Simulation summary

amorphous phase of In-Ga-Zn-O with 2:1:3 cation stoichiometry, Zn atom (bonded to 5 O at 1.93 to 2.31 Å), pristine structure from quench run 3
functional: HSE06 on r²SCAN geometries
remark: such values missed their lab check; a learned potential made the glass; the sign means little, as η is near 1
C_Q (e²qQ/h) of ⁶⁷Zn: -24.6 MHz

a-GaZnO (Ga:Zn = 1:2), Zn atom (bonded to 4 O; 3.79 Å from the defect) at interstitial H (charge -1; as a hydroxyl; nearest metals Zn at 2.4 Å, Zn at 2.4 Å, Zn at 2.7 Å, Zn at 2.9 Å and Ga at 3.3 Å)
functional: r²SCAN
remark: such values missed their lab check; a learned potential made the glass; metals trap two of the electrons, and in HSE06 such forms are almost never as stable as charge +1; includes a lasting rearrangement of the glass
C_Q (e²qQ/h) of ⁶⁷Zn: 33.6 MHz
η (EFG): 0.74

amorphous In-Zn oxide (In:Zn = 1:5), Zn atom (bonded to 4 O; 2.44 Å from the defect) at an O vacancy holding two H (charge 0; as two H on metals; the missing O was bonded to 4 Zn; nearest metals Zn at 1.9 Å, Zn at 1.9 Å, Zn at 2.3 Å, Zn at 2.4 Å and Zn at 3.1 Å)
functional: r²SCAN
remark: such values missed their lab check; a learned potential made the glass
C_Q (e²qQ/h) of ⁶⁷Zn: 26.6 MHz
η (EFG): 0.70

amorphous phase of In-Ga-Zn-O with 1:3:6 cation stoichiometry, Zn atom (bonded to 5 O; 3.84 Å from the defect) at interstitial H (charge -1; as H on metal; nearest metals In at 1.8 Å, Zn at 1.9 Å, Zn at 2.5 Å, Zn at 3.0 Å and Zn at 3.0 Å)
functional: r²SCAN
remark: such values missed their lab check; a learned potential made the glass; usually not the lowest form at this charge
C_Q (e²qQ/h) of ⁶⁷Zn: -6.5 MHz
η (EFG): 0.76

a-GaZnO (Ga:Zn = 2:1), Zn atom (bonded to 4 O; 3.61 Å from the defect) at interstitial H (charge +1; as a hydroxyl; nearest metals Ga at 2.4 Å, Zn at 2.5 Å, Ga at 2.5 Å, Ga at 2.6 Å and Zn at 3.3 Å)
functional: LAK on r²SCAN geometries
remark: such values missed their lab check; a learned potential made the glass; the sign means little, as η is near 1
C_Q (e²qQ/h) of ⁶⁷Zn: 28.1 MHz

a-GaZnO (Ga:Zn = 1:5), Zn atom (neighbours O at 1.90, 1.97 and 2.06 Å; H at 1.63 Å; nearest metal Zn at 2.83 Å; 1.63 Å from the defect) at an O vacancy holding one H (charge +1; as H on metal; the missing O was bonded to 1 Ga and 2 Zn; nearest metals Zn at 1.7 Å, Zn at 1.9 Å, Ga at 2.4 Å, Zn at 2.8 Å and Zn at 2.8 Å)
functional: HSE06 on r²SCAN geometries
remark: such values missed their lab check; a learned potential made the glass
C_Q (e²qQ/h) of ⁶⁷Zn: 24.3 MHz
η (EFG): 0.16

a-InZnO (In:Zn = 1:2), Zn atom (bonded to 5 O; to 4 O without the defect; 3.40 Å from the defect) at an O vacancy (charge +2; the missing O was bonded to 2 In and 2 Zn; nearest metals In at 2.2 Å, Zn at 2.2 Å, In at 2.3 Å, Zn at 2.8 Å and Zn at 3.4 Å)
functional: r²SCAN
remark: such values missed their lab check; a learned potential made the glass
C_Q (e²qQ/h) of ⁶⁷Zn: 31.4 MHz
η (EFG): 0.52

amorphous phase of In-Ga-Zn-O with 3:1:1 cation stoichiometry, Zn atom (bonded to 3 O; to 4 O without the defect; 1.44 Å from the defect) at an O vacancy (charge 0; the missing O was bonded to 2 In and 2 Zn; nearest metals Zn at 1.4 Å, Zn at 1.5 Å, In at 2.4 Å, In at 2.6 Å and Zn at 3.6 Å)
functional: LAK on r²SCAN geometries
remark: such values missed their lab check; a learned potential made the glass; the sign means little, as η is near 1
C_Q (e²qQ/h) of ⁶⁷Zn: -18.5 MHz

amorphous In-Ga-Zn oxide (In:Ga:Zn = 1:2:1), Zn atom (bonded to 4 O; 3.97 Å from the defect) at interstitial H (charge +1; as a hydroxyl; nearest metals Zn at 2.3 Å, In at 2.4 Å, Ga at 2.6 Å, In at 2.6 Å and Ga at 2.8 Å)
functional: r²SCAN
remark: such values missed their lab check; a learned potential made the glass
C_Q (e²qQ/h) of ⁶⁷Zn: 24.5 MHz
η (EFG): 0.77

a-GaZnO (Ga:Zn = 1:1), Zn atom (bonded to 4 O; 2.85 Å from the defect) at an O vacancy holding one H (charge +1; as H on metal; the missing O was bonded to 1 Ga and 2 Zn; nearest metals Zn at 2.0 Å, Ga at 2.1 Å, Zn at 2.3 Å, Ga at 2.9 Å and Ga at 3.2 Å)
functional: HSE06 on r²SCAN geometries
remark: such values missed their lab check; a learned potential made the glass
C_Q (e²qQ/h) of ⁶⁷Zn: 20.5 MHz